Crystal, Symmetry, Case, Theory, Remark, Result
Zr2S, P-3m1, -, HSE06 hybrid DFT, -, density of states within about 0.2 eV of the Fermi level 0.273 states/eV per atom; mean Fermi velocity 5.105 10⁵ m/s
cubic IrRhIn2(110) surface, No. 225, 6.8 Å film, r2SCAN-L, doubtful, density of states within about 0.2 eV of the Fermi level 0.600 states/eV per atom
tetragonal Ta2Mo3(001) surface, No. 123, 8.0 Å film, HSE06 hybrid DFT, -, density of states within about 0.2 eV of the Fermi level 1.218 states/eV per atom
LaCuIn2, -, "film with its surfaces parallel to the (001) planes, about 11 Å thick (on the ordered crystal's own axes)", v2-sregTM, -, density of states within about 0.2 eV of the Fermi level 0.698 states/eV per atom
monoclinic Pd6Au5Ag(001) surface, No. 10, 13.7 Å film, DFT (PBEsol), -, density of states within about 0.2 eV of the Fermi level 0.762 states/eV per atom
hexagonal YHfPt4Ga2(11-20) surface, No. 187, 4.3 Å film, HSE06 hybrid DFT, doubtful, density of states within about 0.2 eV of the Fermi level 0.396 states/eV per atom
rhombohedral Y2SbTe(11-20) surface, No. 166, 8.6 Å film, DFT (PBEsol), -, density of states within about 0.2 eV of the Fermi level 0.593 states/eV per atom
trigonal TiNb2Ru3(11-20) surface, No. 164, 8.8 Å film, AM05, doubtful, density of states within about 0.2 eV of the Fermi level 0.647 states/eV per atom
cubic Ir2Si, No. 225, -, HSE06 hybrid DFT, -, density of states within about 0.2 eV of the Fermi level 0.597 states/eV per atom; mean Fermi velocity 8.200 10⁵ m/s
hexagonal Mg6La2Ge3(10-10) surface, No. 189, 21.3 Å film, LDA+SOC, -, density of states within about 0.2 eV of the Fermi level 0.324 states/eV per atom
VNbO4, P2/c, "(001) surface, 10.0 Å film", DFT-LDA, -, density of states within about 0.2 eV of the Fermi level 0.579 states/eV per atom; spin polarisation near the Fermi level 99.95 %; largest spin moment on one atom 1.688 μB
MgLa2Ga2, -, "film with its surfaces parallel to the (100) planes, about 8 Å thick (on the ordered crystal's own axes), with Sn for the outermost Ga", vdW-DF-cx, -, density of states within about 0.2 eV of the Fermi level 0.905 states/eV per atom
orthorhombic V2MoB4(100) surface, No. 71, 7.5 Å film, r2SCAN meta-GGA, -, density of states within about 0.2 eV of the Fermi level 0.462 states/eV per atom
monoclinic PtPd2Au(11-20) surface, No. 12, 8.3 Å film, MGGAC, -, density of states within about 0.2 eV of the Fermi level 1.346 states/eV per atom
RhCu4Al5, -, "(110) film, about 9 Å thick ({310} on the underlying cubic axes), with Ag for the outermost Cu", r2SCAN meta-GGA, -, density of states within about 0.2 eV of the Fermi level 0.322 states/eV per atom
monoclinic LaPtGeSi, No. 11, -, HSE06 hybrid DFT, -, density of states within about 0.2 eV of the Fermi level 0.294 states/eV per atom
tetragonal ZrNi2Al5(100) surface, No. 139, 8.0 Å film, DFT (PBEsol), -, density of states within about 0.2 eV of the Fermi level 0.515 states/eV per atom
Au2AgZn, R-3m, "(11-20) surface, 8.6 Å film", DFT-LDA, doubtful, density of states within about 0.2 eV of the Fermi level 0.249 states/eV per atom
nickel selenide, -, "film with its surfaces parallel to the (0001) planes, about 8 Å thick, with Te for the outermost Se", TM, -, density of states within about 0.2 eV of the Fermi level 0.796 states/eV per atom
Y2AuSi2, -, "(100) film, about 10 Å thick (on the ordered crystal's own axes)", BLYP, -, density of states within about 0.2 eV of the Fermi level 0.537 states/eV per atom
HfZr3NbN5, I4mm, "(110) surface, 6.8 Å film", HSE06 hybrid DFT, "doubtful: the cells may differ in a second way, such as a distortion that only some of them made, so their differences needn't come from the stated change", density of states within about 0.2 eV of the Fermi level 0.213 states/eV per atom
Pd2Ni6N, -, "film with its surfaces parallel to the (111) planes, about 8 Å thick (on the ordered crystal's own axes), with Co for the outermost Ni", HSE06 hybrid DFT, -, density of states within about 0.2 eV of the Fermi level 0.208 states/eV per atom; spin polarisation near the Fermi level -20.51 %; largest spin moment on one atom 2.155 μB
Ta5Ru, -, "film with its surfaces parallel to the (010) planes, about 14 Å thick ({110} on the underlying cubic axes), with Hf for the outermost Ta", DFT (PBEsol), -, density of states within about 0.2 eV of the Fermi level 1.196 states/eV per atom
Ba2Sr7, P-3m1, "(0001) surface, 12.3 Å film", DFT (PBEsol), doubtful, density of states within about 0.2 eV of the Fermi level 1.413 states/eV per atom
tetragonal CaAg2GeSi(100) surface, No. 107, 6.4 Å film, r2SCAN meta-GGA, -, density of states within about 0.2 eV of the Fermi level 0.347 states/eV per atom
hexagonal La6GaSb2, No. 189, -, DFT (PBEsol), -, density of states within about 0.2 eV of the Fermi level 1.158 states/eV per atom; shear modulus (Hill average) 20.64 GPa; Young's modulus (Hill average) 54.84 GPa; elastic constant C11 78.93 GPa; elastic constant C12 39.07 GPa; elastic constant C13 42.51 GPa
hexagonal Sc3Ga(0001) surface, No. 194, 9.8 Å film, MS0, -, density of states within about 0.2 eV of the Fermi level 1.361 states/eV per atom
monoclinic Ti4Ta4W3(100) surface, No. 12, 14.4 Å film, DFT-LDA, -, density of states within about 0.2 eV of the Fermi level 1.332 states/eV per atom
tetragonal TiVAs(100) surface, No. 129, 8.9 Å film, MS0, -, density of states within about 0.2 eV of the Fermi level 0.635 states/eV per atom
MoPd2, R-3m, "(0001) surface, 6.7 Å film", DFT (PBEsol), -, density of states within about 0.2 eV of the Fermi level 1.082 states/eV per atom
monoclinic Ca4PdIn(001) surface, No. 15, 8.4 Å film, rev-vdW-DF2, -, density of states within about 0.2 eV of the Fermi level 0.698 states/eV per atom
PtCuAl, -, "film with its surfaces parallel to the (110) planes, about 8 Å thick, with Ni for the outermost Cu", OFR2, doubtful, density of states within about 0.2 eV of the Fermi level 0.613 states/eV per atom